Calculated properties

compound & symmetry & case & theory & remark & result \\
\hline
alpha-cristobalite SiO$_2$ (101) surface, single silanol coverage 4.9 /nm² & - & reaction O-H* + O-Hf(NEtMe)3* → (O)2Hf(NEtMe)2* + HNEtMe (later ligand exchange; following O-H* + Hf(NEtMe)4 → O-Hf(NEtMe)3* + HNEtMe; the grafted Hf is bonded to one O and one OH of the surface), 1.63 nm² supercell & RPBE//r2SCAN+rVV10 & not checked against measurements & energy change of reaction, final state = separated products -1.20 eV; reaction energy to separated products at the most favorable site found -1.35 eV; reaction energy with products still adsorbed -0.29 eV; energy cost of desorbing the gaseous product from the surface -0.91 eV \\
reaction RhCl(PF3)2(g) + 1/4 CH3OH(g) + 1/8 O2(g) → Rh(s) + 2 PF3(g) + 1/4 CO2(g) + HCl(g) & - & - & ωB97M-V with measured sublimation enthalpies & this method missed its lab check & ΔH$_{rxn}$(298 K) -1.11 eV \\
the gas-phase reaction GaF3(PMe3) → GaF3 + PMe3 & - & - & ωB97M-V//PBE0-D3(BJ) & this method missed its lab check & bond-breaking enthalpy at 298 K 156.2 kJ/mol; reaction Gibbs free energy at 298 K and 1 bar 113 kJ/mol; reaction Gibbs free energy at 500 K and 1 bar 81 kJ/mol; reaction Gibbs free energy at 700 K and 1 bar 49 kJ/mol \\
Ru(0001) with a quarter monolayer of atomic oxygen adsorbed at hcp hollows in a (2×2) arrangement & - & Cl atom (bonded to Si; one of 3 alike) of intact adsorbed Si2Cl6, adsorbate coverage of 0.99 per nm² & RPBE ΔSCF on r2SCAN+rVV10 geometries & its lab check passed, but had no case like this; at best metastable, as a reacted form is lower & Cl 2p3/2 core-level binding energy (CLBE, Fermi-level reference, aligned to one measured peak) 199.14 eV \\
gas-phase dissociation InMe(OMe)⁻ → In(OMe) + CH3⁻ & - & - & ωB97M-V//ωB97X-D3(BJ) & not checked against measurements & dissociation energy at 0 K 2.34 eV \\
the gas-phase dissociation GeFCl2⁺ → GeFCl⁺ + Cl & - & - & ωB97M-V//ωB97X-D3(BJ) & not checked against measurements & dissociation energy at 0 K 3.58 eV \\
Cu (111), bare & - & reaction C2F3O2* → CF3* + CO2 at a full inhibitor layer of CF3COOH (bound by CF3COOH → C2O2F3* + ½ H2; 6.1 per nm²), surface cell area 1.48 nm² & transition-state theory on optB88-vdW//r2SCAN+rVV10 & r2SCAN+rVV10 missed its lab check on layers' densities and losses; faster ways of decomposing weren't searched; other bonds change too; with estimated vibrations & log10 of the net rate per site in s⁻¹ at 150 °C, for this reaction in the absence of competing ones -18.4; log10 of the net rate per site in s⁻¹ at 250 °C, for this reaction in the absence of competing ones -12.4; log10 of the net rate per site in s⁻¹ at 350 °C, for this reaction in the absence of competing ones -8.3; log10 of the net rate per site in s⁻¹ at 450 °C, for this reaction in the absence of competing ones -5.3 \\
amorphous 1:3:6 indium-gallium-zinc oxide & - & O atom (bonded to 4 Zn; 2.27 Å from the defect) at interstitial H (charge -1; as a hydroxyl; nearest metals Ga at 2.3 Å, Zn at 2.4 Å, Zn at 2.5 Å, Zn at 2.6 Å and Zn at 2.6 Å) & LAK on r2SCAN geometries & such values missed their lab check; a learned potential made the glass; metals trap two of the electrons, and in HSE06 such forms are almost never as stable as charge +1; includes a lasting rearrangement of the glass & electric quadrupole coupling constant C_Q of the O-17 nucleus 1.74 MHz \\
ScCl$_2$(AsH$_3$)⁺ + Cl + 2e⁻ channel in electron ionization of gaseous ScCl$_3$(AsH$_3$) & - & - & r2SCAN-D4//ωB97X-D3(BJ) & not checked against measurements & thermodynamic threshold energy at 0 K 11.53 eV \\
H in place of one Ti atom 4.7 Å below the Si-terminated C54-TiSi2(111) surface & - & axes a < b < c, H sits at the side of the vacancy, whose formation is included & rev-vdW-DF2 & this method missed its lab check on pure metals; the clean surface is partly reconstructed & substitution energy (H taken from gaseous ½ H2, Ti returned to solid Ti) 3.89 eV \\
gas-phase dissociative ionization e⁻ + BMe(OH)2 → BMe(OH)⁺ + OH + 2 e⁻ & - & - & r2SCAN-D4//ωB97X-D3(BJ) & not checked against measurements & thermodynamic threshold energy at 0 K 12.36 eV \\
Al(MeCp)(CH3)2 adsorbed on Al/Sc-terminated Al3Sc(111) & - & - & rev-vdW-DF2 & this method missed its lab check on binding energies; some starts fell apart, so it may be short-lived & harmonic Gibbs free energy of adsorption at 10 Pa and 200 °C -0.09 eV; harmonic Gibbs free energy of adsorption at 10 Pa and 300 °C 0.21 eV; harmonic Gibbs free energy of adsorption at 10 Pa and 400 °C 0.50 eV \\
Mo & Im$\bar{3}$m, #229 & isolated [110] wire in vacuum, 1.04 nm in diameter,, 24 atoms per unit cell, T = 300 K, transport along the wire axis & PBEsol on rescaled r2SCAN geometries & not checked against measurements & ballistic Landauer conductance at μ − E$_F$ = -0.2 eV 8.68 G₀; ballistic Landauer conductance at μ − E$_F$ = -0.1 eV 9.57 G₀; ballistic Landauer conductance at μ − E$_F$ = +0.1 eV 7.67 G₀; ballistic Landauer conductance at μ − E$_F$ = +0.2 eV 7.34 G₀ \\
4H-CSi & - & Pb at the C position, 4H structure, h site of the C sublattice, charge-neutral defect & HSE06 & from a small supercell, whose images affect the defect strongly & Pb self-force constant along the softest principal axis 26.3 eV/Å²; intermediate principal value of the onsite force-constant tensor Φ$_{ii}$ of the lead atom 27.3 eV/Å²; largest eigenvalue of the on-site force-constant matrix of Pb 27.3 eV/Å² \\
InGaZnO$_4$ in the amorphous state & - & O atom (bonded to 1 In, 2 Ga and 1 Zn; 2.63 Å from the defect) at an O vacancy (charge 0; the missing O was bonded to 2 In and 1 Ga; nearest metals In at 1.4 Å, Ga at 1.7 Å, In at 2.2 Å, Ga at 3.7 Å and Ga at 3.7 Å) & LAK on r2SCAN geometries & such values missed their lab check; a learned potential made the glass & electric quadrupole coupling constant C_Q of the O-17 nucleus -3.93 MHz \\
Σ3 (112)[1-10] symmetric tilt grain boundary in bcc W & - & - & r²SCAN & not checked against measurements & work of separation per unit area 6.65 J m-2 \\